(0001)-oriented LaF3 surface, ligand transfer F* + Sn(acac)2 → acac* + SnF(acac), which hands acac to a top La atom (originally bonded to 9 F), 1.33 nm² slab cell
functional: r2SCAN+rVV10
remark: the ligand ends on another atom
O-La distance in the product between the atoms that were meant to bond: 3.53 Å